At the HSE06 level, the (110) surface of Co4Pt5Cu (P4/mmm) (7.6 Å film) shows a net spin moment of 1.1 μB per atom. At the EV93 level, a (110) film of Mn-Fe-Co compound Mn<sub>2</sub>Fe<sub>3</sub>Co<sub>2</sub> (about 11 Å thick (on the ordered crystal's own axes), with Pt for the outermost Co) shows a net spin moment of 1.9 μB per atom. At the AM05 level, the (101) face of Ta-Fe compound Ta<sub>5</sub>Fe (P4/mmm) (12.1 Å film) shows a net spin moment of 0.0 μB per atom. At the GGA-PBEsol level, the (100) face of rhenium chromium oxide (ReCr<sub>2</sub>O<sub>6</sub>) (P4<sub>2</sub>/mnm) (9.0 Å film) shows a net spin moment of 0.6 μB per atom. At the r²SCAN level, Ba<sub>2</sub>V<sub>2</sub>Ni<sub>2</sub>AsP<sub>3</sub> (C2) shows a net spin moment of 0.2 μB per atom. According to r²SCAN, the (010) surface of Ni3Cu (C2/m) (3.7 Å film) has a net spin moment of 0.6 μB per atom. At the r²SCAN level, the (110) face of Ni-Zn compound Ni<sub>4</sub>Zn (I4/m) (11.8 Å film) shows a net spin moment of 0.4 μB per atom. At the r2SCAN+rVV10 level, the (001) face of iron cobalt germanide (FeCo<sub>3</sub>Ge) (Cmcm) (5.9 Å film) shows a net spin moment of 1.6 μB per atom. At the GGA-PBEsol level, LiAgPbMnCl<sub>6</sub> (R3) shows a net spin moment of 0.5 μB per atom. According to r²SCAN, the (001) face of Ni-Cu compound NiCu (C2/m) (17.0 Å film) has a net spin moment of 0.2 μB per atom. At the GGA-PBEsol level, the (11-20) face of cerium palladium antimonide (CePdSb) (P6<sub>3</sub>/mmc) (6.8 Å film) shows a net spin moment of 0.3 μB per atom. At the r²SCAN level, CoSb<sub>2</sub>F<sub>12</sub> (P-1) shows a net spin moment of 0.2 μB per atom. At the GGA-PBEsol level, the (11-20) face of Ce-Ga compound CeGa<sub>2</sub> (P6/mmm) (6.3 Å film) shows a net spin moment of 0.3 μB per atom. At the r2SCAN+D3(BJ) level, the (010) face of scandium vanadium oxide (Sc<sub>2</sub>V<sub>2</sub>O<sub>7</sub>) (C2/m) (8.9 Å film) shows a net spin moment of 0.2 μB per atom. According to HSE06, a (10-10) film of Ca3MnGa3Ge2 (about 12 Å thick (on the ordered crystal's own axes), with Sr for the outermost Ca) has a net spin moment of 0.4 μB per atom. At the mBEEF level, the Al-Rh-Ni-Ag compound Al<sub>2</sub>Rh<sub>2</sub>Ni<sub>3</sub>Ag (P-4m2) shows a net spin moment of 0.2 μB per atom. According to MS0, the Li-Er-Ni-Sn compound LiErNiSn (F-43m) has a net spin moment of 0.8 μB per atom. According to r²SCAN, the (110) surface of CoPt2Cu (P4/mmm) (3.8 Å film) has a net spin moment of 0.8 μB per atom. According to r²SCAN, the (100) face of tungsten vanadium oxide (WVO<sub>4</sub>) (Pmn2<sub>1</sub>) (4.2 Å film) has a net spin moment of 0.1 μB per atom. At the r²SCAN level, the (11-20) face of Mo-Rh-Co compound MoRhCo<sub>2</sub> (P3m1) (5.3 Å film) shows a net spin moment of 1.0 μB per atom. According to GGA-PBEsol, the (110) surface of MnCo2Ga8 (Cmmm) (6.4 Å film) has a net spin moment of 0.2 μB per atom. According to GGA-PBEsol, the (11-20) face of Co-Ni-Cu compound CoNi<sub>3</sub>Cu<sub>4</sub> (R3m) (3.7 Å film) has a net spin moment of 0.5 μB per atom. According to TASK, titanium manganese antimonide (TiMnSb) (Pnma) (remark: doubtful) has a net spin moment of 0.7 μB per atom. At the r²SCAN level, the (010) face of Mn-Rh-Pd compound Mn<sub>6</sub>Rh<sub>5</sub>Pd (Cmmm) (12.7 Å film) shows a net spin moment of 2.3 μB per atom. At the r²SCAN level, the (100) face of zirconium cobalt phosphide (ZrCo<sub>2</sub>P<sub>2</sub>) (I4/mmm) (5.5 Å film) shows a net spin moment of 0.1 μB per atom. At the HSE06 level, the (110) face of gadolinium copper oxide (Gd<sub>3</sub>CuO<sub>6</sub>) (P-1) (8.8 Å film) shows a net spin moment of 2.1 μB per atom. At the optPBE-vdW level, IrFe8 (I4/mmm) (remark: doubtful) shows a net spin moment of 0.0 μB per atom. According to r²SCAN, the (111) face of Eu-Pd compound EuPd<sub>3</sub> (Pm-3m) (4.7 Å film) has a net spin moment of 1.6 μB per atom. At the HISS level, the (11-20) surface of IrCo2 (P-6m2) (3.9 Å film) (remark: not the ground state; doubtful: the run may have ended in a false, metastable or unconverged electronic or spin state) shows a net spin moment of 1.5 μB per atom. According to HSE06, L12 MnPd3 (Pm-3m) has a net spin moment of 1.3 μB per atom. At the GGA-PBEsol level, a (110) film of Mn-Fe-Pd-Ni compound MnFe<sub>2</sub>PdNi<sub>2</sub> (about 7 Å thick, with Co for the outermost Mn) shows a net spin moment of 1.7 μB per atom. At the r2SCAN+rVV10 level, the (110) face of Mg-Mn-Au compound MgMnAu<sub>2</sub> (Fm-3m) (9.0 Å film) shows a net spin moment of 1.1 μB per atom.